Calculated properties

Compound & Symmetry & Method & Result \\
\hline
Sc$_{4}$MgRu$_{3}$ & P4/mmm, #123 & r²SCAN & absorption of a small sphere in water (400 to 700 nm) 15 μm²/μm³; absorption of a small sphere in water (700 to 1350 nm) 6.0 μm²/μm³ \\
BaAg$_{6}$Au$_{6}$ & Immm, #71 & r²SCAN & states at Fermi level with spin-orbit coupling 0.25 per eV per atom \\
Sr2Zn5Al & Cmcm & r²SCAN & colour CIELAB (L*) 85; colour CIELAB (a*) -1; colour CIELAB (b*) 10; colour CIELAB (C*) 10 \\
Mg$_{3}$In$_{4}$Al & I4/mmm, #139 & r²SCAN & volume 22 Å³ per atom \\
Cu$_{3}$TaNbO$_{8}$ & P1, #1 & r2SCAN+U & electrons per atom (filled shells, Cu 3d) 9.2; band centre from the valence band top (filled shells, Cu 3d) -3.32 eV; electrons per atom (filled shells, Ta 5d) 2.3; band centre from the valence band top (filled shells, Ta 5d) -3.99 eV; electrons per atom (filled shells, Nb 4d) 2.5; band centre from the valence band top (filled shells, Nb 4d) -4.02 eV \\
Rb2Ac2USe6 & C2/m & r2SCAN+rVV10 & nearest neighbours (U–Se) 2.85 Å; nearest neighbours (Ac–Se) 3.09 Å; nearest neighbours (Rb–Se) 3.46 Å \\
KCrSeS & R3m & r²SCAN & site moments (Cr) 2.91 μB; site moments (Se) -0.11 μB; site moments (S) -0.08 μB \\
Hf$_{4}$ZnN$_{2}$ & Cmcm, #63 & r²SCAN & electrons per atom (filled shells, Hf 5d) 2.9; band centre from the Fermi level (filled shells, Hf 5d) -2.75 eV; electrons per atom (filled shells, Zn 3d) 9.9; band centre from the Fermi level (filled shells, Zn 3d) -7.65 eV; electrons per atom (filled shells, N 2p) 4.1; band centre from the Fermi level (filled shells, N 2p) -5.33 eV \\
Ba$_{2}$SmInS$_{5}$ & Cmc2$_{1}$, #36 & r2SCAN+rVV10 & mean Bader charge (Ba) 1.49 e; mean Bader charge (Sm) 1.93 e; mean Bader charge (In) 1.30 e; mean Bader charge (S) -1.24 e \\
KCa$_{2}$TcN$_{4}$ & Pmn2$_{1}$, #31 & r2SCAN shifted to the HSE06 gap & refractive index at long wavelengths 2.28; electronic permittivity 5.20; refractive index at 589 nm 2.43; birefringence at long wavelengths 0.044; birefringence at 589 nm 0.057; Abbe number 11 \\
Ca3Ni2In5 & P4/mbm & r²SCAN & field gradient Vzz (Ni) 2.87 ×10²¹ V/m²; field gradient's asymmetry (Ni) 0.10; quadrupole coupling size (Ni) 11.3 MHz; highest NQR line (Ni) 5.64 MHz \\
CsCuBr$_{3}$ & C222$_{1}$, #20 & r2SCAN+rVV10 shifted to the HSE06 gap & calculated onset above band gap 0.03 eV; onset of direct absorption at 10 per μm 1.93 eV; direct absorption at 589 nm 38 per μm; efficiency of an ideal solar cell 0.5 μm thick by direct absorption 26.2 % \\
InTiTaO$_{6}$ & P$\bar{3}$1c, #163 & r²SCAN & shear modulus 87.8 GPa; Young's modulus 228 GPa; Poisson ratio 0.30; density 6.97 g/cm³; hydrostatic bulk modulus 178 GPa; universal anisotropy index 0.24 \\
TcC$_{3}$O$_{3}$Cl & I$\bar{4}$3m, #217 & r2SCAN+rVV10 & field gradient Vzz (Tc) -0.77 ×10²¹ V/m²; field gradient's asymmetry (Tc) 0.00; quadrupole coupling size (Tc) 2.41 MHz; highest NQR line (Tc) 0.402 MHz; field gradient Vzz (C) -6.21 ×10²¹ V/m²; field gradient's asymmetry (C) 0.02 \\
C2H8B2F6LiNO & Cmcm & r2SCAN+SOC & valence spin splitting 0.00 meV; valence spin splitting coefficient α 0.00 eV Å; conduction spin splitting 0.00 meV; conduction spin splitting coefficient α 0.00 eV Å \\
Pt(SeO$_{3}$)$_{2}$ & Pa$\bar{3}$, #205 & r²SCAN & energy of formation -0.7 eV per atom \\